formula & case & method & remark & result \\
\hline
polar orthorhombic (Pca21) Hf0.5Zr0.5O2 with Ca on 3.12% of the cation sites and Ta on 6.25% of the cation sites & stress-free, one quasi-random Zr15Hf14Ta2CaO64 cell & DFT-HSE06 & not checked against measurements & cell parameter a 5.259 Å; cell length b 5.043 Å; lattice constant c 5.074 Å \\
wurtzite Al0.67Sc0.33N with Ca on 8.33% of the cation sites and Ti on 8.33% of the cation sites & stress-free, one quasi-random Al24Sc16Ti4Ca4N48 cell & r2SCAN+rVV10 & not checked against measurements & cell parameter a 3.356 Å; lattice constant c 4.972 Å \\